Computed values

formula	space group	system	functional	remark	result
bare Si(100), with buckled dimers (p(2×2))	-	surface Si atom (bonded to 3 Si, and to Cl and W of the adsorbate; 0.6 Å below the adsorbate-free surface's top heavy atom; one of 2 alike) beside reacted WCl5 (split into Cl3W (on Si) and 2 × Cl (on Si)), coverage 0.85 per nm²	HSE06 ΔSCF on r2SCAN+rVV10 geometries	its lab check passed, but had no case like this; other products may be lower	Si 2p3/2 binding energy (referenced to the vacuum level of the adsorbate-free surface, calibrated to one measured line) 105.26 eV; Si 2p3/2 core-level shift with respect to the substrate line 0.97 eV
2H-molybdenum diselenide	-	Ce-for-Mo substitution (CeMo), at chemical potentials of 0 eV (Ce) and 0 eV (Mo) with respect to the elemental reference phases	r2SCAN+rVV10 with HSE06 band edges	not checked against measurements	energy of formation for net charge 0 with the electron chemical potential at the VBM 0.31 eV; energy of formation for net charge -1 with the electron chemical potential at the VBM 0.58 eV; energy of formation for net charge -2 with the electron chemical potential at the VBM 1.29 eV; E$_{form}$ (E$_{F}$ at midgap) -0.12 eV
HF adsorbed on Ru/Si-terminated CsCl-type RuSi(110) precovered with 15.4 F per nm²	-	0.97 nm² cell	rev-vdW-DF2	this method missed its lab check on clean surfaces; the surface itself rearranges; the layer rearranges into a lower form than its reference; an adsorbed state may be short-lived; the layer has a lower arrangement that the search missed; the search may have missed a lower arrangement of the layer; may include a further rebuilding of the surface; the layer is metastable	ΔE$_{ads}$ (negative for stable adsorption) -0.17 eV; weakening of adsorption relative to the clean surface (positive if weaker) 0.01 eV
α-cristobalite SiO$_{2}$(101) surface with 4.9 single silanol groups/nm²	-	reaction O-Si(SiCl3)Cl2* + NH3 → O-SiCl2(NH2)* + SiHCl3 (co-reactant's ligand exchange; following O-H* + Si2Cl6 → O-Si(SiCl3)Cl2* + HCl; the grafted Si is bonded to one O of the surface; SiCl3 = trichlorosilyl), A$_{cell}$ = 1.63 nm²	RPBE//r2SCAN+rVV10	r2SCAN+rVV10 missed its lab check on barriers	transition-state energy above the adsorbed reactants 1.09 eV; energy of the transition state with respect to the infinitely separated reactants 0.97 eV; reverse energy barrier from the product state before desorption 1.43 eV
reaction (CH3)2NNH2* → N(CH3)2* + NH2* on Ru(0001) precovered with 1.9 (MeCp) per nm²	-	slab cell with a surface area of 1.59 nm²	harmonic transition-state theory on rev-vdW-DF2	this method missed its lab check on clean surfaces' barriers; may be too fast, as any rise to the separated fragments isn't counted	log10 of the forward rate coefficient in s⁻¹ at 200 °C 10.5; log10 of the forward rate coefficient in s⁻¹ at 300 °C 11.0; log10 of the forward rate coefficient in s⁻¹ at 400 °C 11.4
transfer of one oxygen atom from HCOOH* to the surface, leaving CHOH*, on Ir(111) initially covered with 1.2 EtCp groups/nm²	-	slab cell with a surface area of 1.61 nm²	harmonic transition-state theory on optB88-vdW//rev-vdW-DF2	the same calculation in rev-vdW-DF2 missed its lab check on clean surfaces' barriers	log10 of the forward rate coefficient in s⁻¹ at 200 °C 4.0; log10 of the forward rate coefficient in s⁻¹ at 300 °C 5.4; log10 of the forward rate coefficient in s⁻¹ at 400 °C 6.4; log10 of the backward rate constant in site⁻¹ s⁻¹ at 300 °C and unit coverages 7.5
TiSi2	Cmcm	Zr migration by the vacancy mechanism, on Ti's site, paired with a vacancy of Ti, axes a < c < b	r2SCAN	-	QTAIM charge of Zr in the ground-state configuration 1.33 e; m_Zr, lowest-energy state 0 μB; ΔV$_{rel}$ (ground state) 2.4 Å³; nearest zirconium-silicon separation in the lowest-energy state 2.63 Å; nearest zirconium-titanium separation in the lowest-energy state 3.30 Å
gallium nitride	P6$_{3}$mc, No. 186	recoiling N atom, wurtzite, PKA bonded to 4 Ga, 192-atom supercell at 0 K, recoil direction [0.45 -1 0.55 0.56], 32° from the direction to a bonded neighbor, impact parameter 1.0 Å with the Ga atom 1.6 Å ahead, single trajectory at a PKA energy of 15.7 eV	r2SCAN	not checked against measurements	stored energy E$_{stored}$ of the displacement damage after structural relaxation 7.48 eV
polar Pca2₁ phase of Hf$_{0.5}$Zr$_{0.5}$O$_{2}$ doped with N on 3.12% of anion sites and compensated by vacancies on 1.56% of O sites	-	Hf$_{16}$Zr$_{16}$O$_{61}$N$_{2}$ SQS (one configuration), (111) film strained biaxially by +2%, collective polarization reversal with role reversal of polar and spacer layers	PBEsol	not checked against measurements	activation barrier for ferroelectric switching 42.2 meV per formula unit; ΔE(reversed − initial), same dopant site occupancy 27.8 meV per formula unit; ferroelectric polarization P$_{s}$ along c, half of the total reversal 2P_s 45.5 μC/cm2
a-GaZnO (Ga:Zn = 1:5)	-	O atom (bonded to 4 Zn at 1.94 to 2.07 Å), non-defective cell, melt-quench realization 4	r2SCAN with semicore states	such values missed their lab check; a learned potential made the glass	¹⁷O quadrupole coupling C_Q (eQV_zz/h) -1.59 MHz
Ta(CH$_{3}$O)$_{5}$ + Si$_{2}$H$_{6}$ → Ta(CH$_{3}$O)$_{4}$(SiH$_{3}$) + SiH$_{3}$OCH$_{3}$ (silylation, gas phase)	-	-	transition-state theory with Eckart tunneling on PW6B95-D3(BJ)//ωB97X-D3(BJ)	not checked against measurements	log10 of the high-pressure-limit rate constant (cm³ molecule⁻¹ s⁻¹) at 100 °C -25.7; log10 of the high-pressure-limit rate constant (cm³ molecule⁻¹ s⁻¹) at 200 °C -23.6; log10 of the high-pressure-limit rate constant (cm³ molecule⁻¹ s⁻¹) at 300 °C -22.2; log10 of the high-pressure-limit rate constant (cm³ molecule⁻¹ s⁻¹) at 400 °C -21.2
Ge(100)-(2×1), with one SH and one H on each dimer, and every SH on the same side of the row	-	C atom (in C2H6Al; bonded to 3 H and Al; one of 2 alike) of the adsorbed product of the step S-H* + AlMe3 → S-AlMe2* + CH4, coverage 0.78 per nm²	PBEsol ΔSCF on r2SCAN+rVV10 geometries	its lab check passed, but had no case like this; the product may have lower forms	C 1s binding energy (referenced to the vacuum level of the adsorbate-free surface, calibrated to one measured line) 288.19 eV